compound & case & theory & remark & result \\
\hline
H-covered Si(001)-2×1 & reaction SiH3(g) + H* → SiH4(g) (abstraction by a radical) at a surface Ge atom next to Ge, 2.36 nm² cell & r2SCAN+rVV10 & - & TS distance between the Si and H atoms that become bonded 2.06 Å; transition-state interatomic distance of the Ge–H bond broken in the reaction 1.61 Å; lower limit of the transition-state imaginary frequency 619 cm-1 \\
β-Si3N4(0001) with 6.0 NH2 and 6.0 NH per nm² & etch step (*N)2(*NH)SiF + H2(g) → (*N)2SiHF···*NH2 (H2 adding across the Si-N back bond (to *NH)), 1.50 nm² cell & r2SCAN+rVV10 & - & silicon-hydrogen distance in the transition-state geometry, for the bond that forms 1.87 Å; nitrogen-hydrogen distance in the transition-state geometry, for the bond that forms 1.19 Å; r‡(H-H), bond cleaved in the reaction 1.11 Å; lower limit of the imaginary vibrational frequency at the transition state 1197 cm-1 \\
Si(111) capped by a monolayer of F, one on each topmost Si & etch step (*Si)3SiF + H(g) → (*Si)2SiHF + *Si• (H• breaking the Si-Si back bond), 1.15 nm² cell & r2SCAN+rVV10 & the saddle may be that of another motion & silicon-hydrogen distance in the transition-state geometry, for the bond that forms 3.43 Å; r‡(Si-Si), bond cleaved in the reaction 2.34 Å; lower limit of the imaginary vibrational frequency at the transition state 98 cm-1 \\
bare Mo(110) & reaction SiH4 → SiH3* + H* (dissociative adsorption), 1.12 nm² cell & r2SCAN+rVV10 & - & transition-state interatomic distance of the Si–H bond broken in the reaction 1.85 Å; lower limit of the transition-state imaginary frequency 203 cm-1 \\